Simulation summary

When the etch step (*Ge)SiF3 + HF(g) → *GeH + SiF4(g) (HF breaking the last Si-Ge back bond; once the site has reacted with 2 F2; Ge in place of two of the site's Si neighbours) on Si(100)-(2×1) slab fully F-capped at the dimers, one F per dimer atom (1.18 nm² cell) is calculated with RPBE//r2SCAN+rVV10 (remark: not checked against measurements), the adsorption energy E_ads prior to reaction, with negative values for exothermic adsorption is 0.12 eV.
When the etch step (*O)GeF3 + H2O(g) → *OH + GeF3(OH)(g) (H2O breaking the last Ge-O back bond; once the site has reacted with 2 HF; Ge in place of the reacting Si atom; the site also has a dative bond to *OH) on (101) surface of α-cristobalite SiO2 with a single-silanol density of 4.9 nm⁻² (1.63 nm² cell) is calculated with rev-vdW-DF2//r2SCAN+rVV10 (remark: not checked against measurements), the adsorption energy ΔE_ads of the unreacted species (more negative = more strongly bound) is -0.82 eV, the overall reaction energy (isolated reactants to isolated products) is 0.12 eV, the ΔE_rxn (separated reactants → separated products, best site found) is 0.01 eV, the ΔE_rxn from isolated reactants to adsorbed products (before desorption) is -0.66 eV and the energy required to desorb the volatile reaction product is 0.78 eV.
When the reaction AsH3(g) → AsH2* + H* (dissociative adsorption) at two neighbouring rebonded atoms at a step's foot (bare Ge and bare Ge) on 2×1-reconstructed Si(001) with rebonded SB steps, otherwise H-terminated (4.73 nm² cell) is calculated with RPBE//r2SCAN+rVV10 (remark: not checked against measurements), the E_ads of the unreacted molecule (negative = bound) is -0.38 eV and the reaction energy relative to the separated reactants is -1.66 eV.
We ran r2SCAN+rVV10 on the reaction PH2C(CH3)3(g) → PH2* + C(CH3)3* (dissociative adsorption) at two bonded surface atoms (bare Ge and bare Ge) on Ge(110) with H termination away from the reaction site (1.36 nm² cell) (remark: not checked against measurements) and found that its E_ads of the unreacted molecule (negative = bound) is -1.37 eV and its reaction energy relative to the separated reactants is -1.49 eV.